First-principles data

r²SCAN run on Ag2HgGeS4 (I-42m) finished: m_e* = 0.11 mₑ
HISS+SOC run on Cs2Li4Br3Cl3 (I222) finished: m_e* = 0.39 mₑ
GGA-PBEsol run on ordered In0.4Al0.6P (R3m) finished: m_e* = 0.35 mₑ
optB88-vdW run on K2RhO2F (P-3m1) (remark: doubtful) finished: m_e* = 4.99 mₑ
SCAN run on InAl2SbAs2 (P3m1) finished: m_e* = 0.07 mₑ
GGA-PBEsol run on NaAlSbH (P6_3mc) finished: m_e* = 0.27 mₑ
r²SCAN+D3(BJ) run on K3Lu3Se2S4 (C2/m) (remark: doubtful) finished: m_e* = 0.57 mₑ
GGA-PBEsol run on Zn7S2Se3Te2 (R3m) finished: m_e* = 0.10 mₑ
SCAN+rVV10 run on Mg2Ta2O7 (C2/m) finished: m_e* = 1.72 mₑ
WC run on K2PdH6 (Fm-3m) finished: m_e* = 0.59 mₑ
r²SCAN run on MgZn2HgTe4 (Pm) finished: m_e* = 0.09 mₑ
vdW-DF2 run on AuH4WNS4 (I-4) finished: m_e* = 1.83 mₑ